First-principles data

1. chlorinated monoclinic HfO2(-111) with 2.3 terminal and 6.9 bridging Cl per nm², recoil ejection of O from the surface, outward normal impulse on the oxygen atom, bound to the surface via 4 hafnium neighbors and recessed 3.14 Å from the highest atom, 1.31 nm² simulation cell at 0 K: r2SCAN molecular dynamics (remark: not checked against measurements; it probably has to squeeze past another atom; from the kinematics of one elastic head-on hit from behind, so not a sputtering threshold) minimum He ion energy needed to transfer the threshold recoil energy 21.0 eV, minimum Ne ion energy needed to transfer the threshold recoil energy 13.6 eV, minimum Ar ion energy needed to transfer the threshold recoil energy 16.4 eV, minimum Kr ion energy needed to transfer the threshold recoil energy 25.0 eV, minimum Xe ion energy needed to transfer the threshold recoil energy 34.7 eV, lowest primary electron energy able to impart the threshold recoil 90.0 keV